With PBE+D3(BJ), we obtain for Cl substituting for S (site 4 of 4) in Mo3ReS8 in Pmm2 (1 in 16) a substitution energy of 1.1 eV.
Experimentally, AlF3 (R-3c) has a formation enthalpy of -3.897 eV/atom (298 K). With PBEsol, we obtain for β-AlF3 a formation energy of -3.5 eV per atom.
Calculations on NbPSe in Immm with rev-vdW-DF2 (remark: doubtful: it includes the strain energy of another functional's geometry) yield a formation energy of -0.8 eV per atom.
With r2SCAN, we obtain for a (010)-oriented KSb2 surface in C2/m (8.4 Å film) an electron affinity of 3.5 eV.
With PBE, we obtain for a (110)-oriented c-BAs surface (10.2 Å film) a mean distance to the nearest neighbour of 2.049 Å, a distance between the film's outermost nuclei of 8.840 Å and a shortest distance between two atoms of 2.007 Å.
Calculations on Co2Ni2Cu in R-3m with PBEsol yield a volume of 11 Å³ per atom.
Calculations on MoB4 in Immm with PET-OMat-S (machine-learned potential) yield a lowest optical phonon at the zone centre (negative if imaginary) of 391.7 cm⁻¹.
Calculations on Hf substituting for Ti (next to 6 Ta and 8 W) in TiTaW2 in P-3m1 (16.7% Hf) with RPBE yield a density of states within about 0.4 eV of the Fermi level of 0.999 states/eV per atom.
With LDA, we obtain for a freestanding sheet of VS2 in P-3m1 (5 layers) a density of states within about 0.2 eV of the Fermi level of 0.681 states/eV per atom.
Calculations on a freestanding sheet of TiVS4 in P2/m (2 layers) with LDA (remark: doubtful) yield a largest spin moment on one atom of 0.000 μB.
Calculations on Ta8N5 in P4/mmm with WC (remark: doubtful: it includes the strain energy of another functional's geometry) yield a formation energy of -1.0 eV per atom.
Calculations on Au3NbSe2S2 in Cmm2 with r2SCAN yield a mean electron effective mass of 0.23 electron masses.